DFT results

B2GP-PLYP-D3(BJ)//ωB97X-D3(BJ) predicts that the gas-phase dissociative electron attachment e⁻ + Ru(C4H6) → Ru⁻ + 1,3-C4H6 (ligand: butadiene) (remark: not checked against measurements; an atom's spin-orbit lowering may be too small) has a thermochemical onset at 0 K of 1.69 eV.

B2GP-PLYP-D3(BJ)//ωB97X-D3(BJ) gives the gas-phase dissociative electron attachment e⁻ + Te(SiMe3) → Te⁻ + SiMe3 (remark: not checked against measurements) a thermochemical onset at 0 K of 1.08 eV.

PBE0-D3(BJ)//ωB97X-D3(BJ) gives the gas-phase dissociative ionization e⁻ + ZnMe(O2CH) → ZnMe + O2CH⁺ (rearranged) + 2 e⁻ (remark: not checked against measurements) a thermochemical onset at 0 K of 12.07 eV.

ωB97M-V//ωB97X-D3(BJ) predicts that ion-pair production in the gas phase (e + HfF(OH)$_2$ → Hf(OH)$_2$⁺ + F⁻ + e) (remark: not checked against measurements) has a thermochemical onset at 0 K of 9.89 eV.

CCSD(T)//ωB97X-D3(BJ) predicts that the gas-phase dissociative electron attachment e⁻ + Ti(OtBu) → Ti⁻ + OtBu (remark: not checked against measurements; a ground state's spin is unsure; spin-contaminated) has a thermochemical onset at 0 K of 4.33 eV.

B2GP-PLYP-D3(BJ)//ωB97X-D3(BJ) gives the gas-phase dissociative ionization e⁻ + SiMe3(CF3) → SiMe3 + CF3⁺ + 2 e⁻ (remark: not checked against measurements) a thermochemical onset at 0 K of 13.00 eV.

r2SCAN-D4//ωB97X-D3(BJ) predicts that the electron-induced loss of a singly charged hydrogen cation from gas-phase SnH(OH)₃ leaving neutral Sn(OH)₃ and 2 free electrons (remark: not checked against measurements) has a thermochemical onset at 0 K of 16.46 eV.

B2GP-PLYP-D3(BJ)//ωB97X-D3(BJ) predicts that the gas-phase dissociative ionization e⁻ + SiPh(OMe)2 → Si(OMe)2⁺ + Ph + 2 e⁻ (remark: not checked against measurements) has a thermochemical onset at 0 K of 10.63 eV.

B2GP-PLYP-D3(BJ)//ωB97X-D3(BJ) predicts that the gas-phase electron-impact dissociative ionization e + MnOCl → MnO⁺ + Cl + 2e (remark: not checked against measurements) has a thermochemical onset at 0 K of 12.29 eV.

B2GP-PLYP-D3(BJ)//ωB97X-D3(BJ) gives the gas-phase dissociative ionization e⁻ + TiCl4(PMe3) → TiCl3(PMe3) + Cl⁺ + 2 e⁻ (remark: not checked against measurements) a thermochemical onset at 0 K of 16.32 eV.

CCSD(T)//ωB97X-D3(BJ) gives the electron-induced loss of a singly charged oxygen cation from gas-phase PO$_2$I leaving neutral POI and 2 free electrons (remark: not checked against measurements) a thermochemical onset at 0 K of 18.50 eV.

PBE0-D3(BJ)//ωB97X-D3(BJ) gives the gas-phase electron-impact dissociative ionization SbI + e⁻ → I⁺ + Sb + 2e⁻ (remark: not checked against measurements) a thermochemical onset at 0 K of 12.55 eV.

ωB97M-V//ωB97X-D3(BJ) gives the gas-phase dissociative ionization e⁻ + GaF2(NH2) → GaF(NH2) + F⁺ + 2 e⁻ (remark: not checked against measurements) a thermochemical onset at 0 K of 22.81 eV.

CCSD(T)//ωB97X-D3(BJ) predicts that the gas-phase dissociative electron attachment e⁻ + InHMe2 → InHMe⁻ + CH3 (remark: not checked against measurements) has a thermochemical onset at 0 K of 1.40 eV.

r2SCAN-D4//ωB97X-D3(BJ) predicts that the electron-induced loss of a singly charged bromine cation from gas-phase SiFClBr leaving neutral SiFCl and 2 free electrons (remark: not checked against measurements) has a thermochemical onset at 0 K of 14.22 eV.

CCSD(T)//ωB97X-D3(BJ) gives the polar dissociation of an isolated C$_3$H$_8$ molecule to C$_2$H$_5$⁺ and CH$_3$⁻ by electron impact (parent molecule: propane) (remark: not checked against measurements) a thermochemical onset at 0 K of 11.78 eV.